Q: What does r2SCAN-D4/SMD//B3LYP-D4 with no outer waters and a literature proton hydration energy give for the ionization equilibrium [VOF4(H2O)]⁻ ⇌ H⁺ + [VOF4(OH)]²⁻ in water (remark: the same calculation in ωB97M-V/SMD missed its lab check; the method's mean absolute error on like measurements is 4.0 log units)?
A: The pK_a at 25 °C is 13.4.

Task: estimate the PBE0-D3(BJ)/SMD//B3LYP-D4 with no outer waters and a literature proton hydration energy result for the aqueous-phase deprotonation step [HfF3(OH)(H2O)2] → [HfF3(OH)2(H2O)]⁻ + H⁺ (remark: the same calculation in ωB97M-V/SMD missed its lab check; the method's mean absolute error on like measurements is 4.1 log units).
Answer: pK_a at 25 °C 6.6

Task: estimate the DLPNO-CCSD(T)/CBS//B3LYP-D4 plus ωB97M-V/SMD solvation with no outer waters and a literature proton hydration energy result for the deprotonation of [In(HSO4)(H2O)5]²⁺ in water to give [In(SO4)(H2O)5]⁺ and H⁺ (ligand, in any protonation state: sulfate) (remark: the same calculation in ωB97M-V/SMD missed its lab check; the method's mean absolute error on like measurements is 4.4 log units).
Answer: pK_a at 25 °C -7.3

Q: What does ωB97M-V/SMD//B3LYP-D4 with 12 explicit outer waters give for the ionization equilibrium [Ge(H3SiO4)(OH)4]⁻ ⇌ H⁺ + [Ge(H2SiO4)(OH)4]²⁻ in water (ligand, in any protonation state: silicate) (remark: this method missed its lab check; the method's mean absolute error on like measurements is 1.6 log units)?
A: The pK_a at 25 °C is 10.3 and the standard Gibbs free energy of reaction at 25 °C is 58.9 kJ mol⁻¹.

Task: estimate the ωB97M-V/C-PCM//B3LYP-D4 with no outer waters and a literature proton hydration energy result for the loss of H⁺ and 2 H2O from [Cu(NO3)(H2O)3] to form [Cu(NO3)(OH)]⁻ in water (ligand, in any protonation state: nitrate) (remark: the same calculation in ωB97M-V/SMD missed its lab check).
Answer: pK_a at 25 °C 6.8

Q: What does ωB97M-V/SMD//B3LYP-D4 with 12 explicit outer waters give for H⁺ release from H4P2O7 forming H3P2O7⁻ in aqueous medium (ligand, in any protonation state: pyrophosphate) (remark: the method's mean absolute error on like measurements is 1.1 log units; a species often fell apart among outer waters)?
A: The pK_a at 25 °C is -2.4 and the standard Gibbs free energy of reaction at 25 °C is -13.6 kJ mol⁻¹.

Q: What does PBE0-D3(BJ)/SMD//B3LYP-D4 with 12 explicit outer waters give for the aqueous-phase deprotonation step [SnF(OH)3(H2O)2] → [SnF(OH)4(H2O)]⁻ + H⁺ (remark: the same calculation in ωB97M-V/SMD missed its lab check; the method's mean absolute error on like measurements is 2.2 log units)?
A: The pK_a at 25 °C is 1.6.

Q: What does PBE0-D3(BJ)/SMD//B3LYP-D4 with 12 explicit outer waters give for the aqueous equilibrium [Fe(H3SiO4)(H2O)5]²⁺ ⇌ [Fe(H3SiO4)(OH)(H2O)4]⁺ + H⁺ (ligand, in any protonation state: silicate) (remark: the same calculation in ωB97M-V/SMD missed its lab check; the method's mean absolute error on like measurements is 2.2 log units)?
A: The pK_a at 25 °C is 3.6.

Q: What does PBE0-D3(BJ)/SMD//B3LYP-D4 with no outer waters and a literature proton hydration energy give for the deprotonation of [In(HO2)(H2O)5]²⁺ in water to give [In(HO2)(OH)(H2O)4]⁺ and H⁺ (ligand, in any protonation state: peroxide) (remark: the same calculation in ωB97M-V/SMD missed its lab check; the method's mean absolute error on like measurements is 4.1 log units)?
A: The pK_a at 25 °C is 1.9.

Q: What does PBE0-D3(BJ)/SMD//B3LYP-D4 with no outer waters and a literature proton hydration energy give for the aqueous equilibrium [MoO2(C6H6O7)(OH)]⁻ ⇌ [MoO2(C6H5O7)(OH)]²⁻ + H⁺ (ligand, in any protonation state: citrate) (remark: the same calculation in ωB97M-V/SMD missed its lab check; the method's mean absolute error on like measurements is 4.1 log units)?
A: The pK_a at 25 °C is 3.7.

Task: estimate the ωB97M-V/C-PCM//B3LYP-D4 with no outer waters and a literature proton hydration energy result for the aqueous equilibrium [CeF5]²⁻ + H2O ⇌ [CeF5(OH)]³⁻ + H⁺ (remark: the same calculation in ωB97M-V/SMD missed its lab check).
Answer: pK_a at 25 °C 16.4

Task: estimate the ωB97M-V/SMD//B3LYP-D4 with 12 explicit outer waters plus a DLPNO-CCSD(T) correction found without them result for the aqueous deprotonation reaction [Ga(C6H4O2)(H2O)4]⁺ → [Ga(C6H4O2)(OH)(H2O)3] + H⁺ (ligand, in any protonation state: catecholate) (remark: the same calculation in ωB97M-V/SMD missed its lab check; the method's mean absolute error on like measurements is 1.9 log units).
Answer: pK_a at 25 °C 5.5

Q: What does r2SCAN-D4/SMD//B3LYP-D4 with no outer waters and a literature proton hydration energy give for the ionization equilibrium [NiF3(H2O)3]⁻ ⇌ H⁺ + [NiF3(OH)(H2O)2]²⁻ in water (remark: the same calculation in ωB97M-V/SMD missed its lab check; the method's mean absolute error on like measurements is 4.0 log units; a species may have a lower form)?
A: The pK_a at 25 °C is 16.6.

Q: What does LC-ωPBE-D3(BJ)/SMD//B3LYP-D4 with no outer waters and a literature proton hydration energy give for the reaction [Mn(NH3)(H2O)5]³⁺ ⇌ [Mn(NH3)(OH)(H2O)4]²⁺ + H⁺ in aqueous solution (remark: the same calculation in ωB97M-V/SMD missed its lab check; the method's mean absolute error on like measurements is 4.1 log units)?
A: The pK_a at 25 °C is -7.2.

Q: What does r2SCAN-D4/SMD//B3LYP-D4 with 12 explicit outer waters give for H⁺ release from C4H5NO2 forming C4H4NO2⁻ in aqueous medium (ligand, in any protonation state: succinimidate) (remark: the method's mean absolute error on like measurements is 2.0 log units; a structure keeps a stray imaginary mode)?
A: The pK_a at 25 °C is 7.6.

Q: What does ωB97M-V/SMD//B3LYP-D4 with no outer waters and a literature proton hydration energy give for the aqueous equilibrium [VOCl2(OH)(H2O)2] ⇌ [VO2Cl2]⁻ + 2 H2O + H⁺ (remark: this method missed its lab check; the method's mean absolute error on like measurements is 4.1 log units)?
A: The pK_a at 25 °C is -9.6 and the standard Gibbs free energy of reaction at 25 °C is -54.6 kJ mol⁻¹.

Task: estimate the ωB97M-V/SMD//B3LYP-D4 with no outer waters and a literature proton hydration energy result for the equilibrium H3P2O7⁻(aq) ⇌ H2P2O7²⁻(aq) + H⁺(aq) (ligand, in any protonation state: pyrophosphate) (remark: this method missed its lab check; the method's mean absolute error on like measurements is 3.0 log units).
Answer: pK_a at 25 °C 0.5 and standard Gibbs free energy of reaction at 25 °C 3.0 kJ mol⁻¹

Task: estimate the ωB97M-V/SMD//B3LYP-D4 with 12 explicit outer waters plus a DLPNO-CCSD(T) correction found without them result for the addition of H2O to [GeF(OH)4]⁻ with loss of H⁺ to form [GeF(OH)5]²⁻ in aqueous media (remark: the same calculation in ωB97M-V/SMD missed its lab check; the method's mean absolute error on like measurements is 1.9 log units).
Answer: pK_a at 25 °C 14.4

Q: What does PBE0-D3(BJ)/SMD//B3LYP-D4 with 12 explicit outer waters give for the aqueous equilibrium [Ni(C4H4O6)(H2O)5] ⇌ [Ni(C4H3O6)(H2O)3]⁻ + 2 H2O + H⁺ (ligand, in any protonation state: L-tartrate) (remark: the same calculation in ωB97M-V/SMD missed its lab check; the method's mean absolute error on like measurements is 2.2 log units)?
A: The pK_a at 25 °C is 3.8.

Task: estimate the DLPNO-CCSD(T)/CBS//B3LYP-D4 plus ωB97M-V/SMD solvation with no outer waters and a literature proton hydration energy result for the aqueous-phase deprotonation step [ReO3Cl(H2O)2] → [ReO3Cl(OH)(H2O)]⁻ + H⁺ (remark: the same calculation in ωB97M-V/SMD missed its lab check; the method's mean absolute error on like measurements is 4.4 log units).
Answer: pK_a at 25 °C 1.9

Q: What does ωB97M-V/SMD//B3LYP-D4 with 12 explicit outer waters give for the aqueous equilibrium [Ru(OH)3(H2O)3]⁺ ⇌ [Ru(OH)4(H2O)2] + H⁺ (remark: this method missed its lab check; the method's mean absolute error on like measurements is 1.6 log units)?
A: The pK_a at 25 °C is 2.7 and the standard Gibbs free energy of reaction at 25 °C is 15.3 kJ mol⁻¹.

Task: estimate the r2SCAN-D4/SMD//B3LYP-D4 with no outer waters and a literature proton hydration energy result for the aqueous equilibrium C6H16NO3⁺ ⇌ C6H15NO3 + H⁺ (ligand, in any protonation state: triethanolamine) (remark: the same calculation in ωB97M-V/SMD missed its lab check; the method's mean absolute error on like measurements is 3.4 log units).
Answer: pK_a at 25 °C 10.1

Q: What does ωB97M-V/C-PCM//B3LYP-D4 with no outer waters and a literature proton hydration energy give for the deprotonation of [AlF(H2O)5]²⁺ in water to give [AlF(OH)(H2O)4]⁺ and H⁺ (remark: the same calculation in ωB97M-V/SMD missed its lab check)?
A: The pK_a at 25 °C is -6.3.

Task: estimate the ωB97M-V/SMD//B3LYP-D4 with no outer waters and a literature proton hydration energy result for the aqueous equilibrium [Sn(HO2)(OH)3(H2O)2] ⇌ [Sn(HO2)(OH)4(H2O)]⁻ + H⁺ (ligand, in any protonation state: peroxide) (remark: this method missed its lab check; the method's mean absolute error on like measurements is 4.1 log units).
Answer: pK_a at 25 °C 2.9 and standard Gibbs free energy of reaction at 25 °C 16.3 kJ mol⁻¹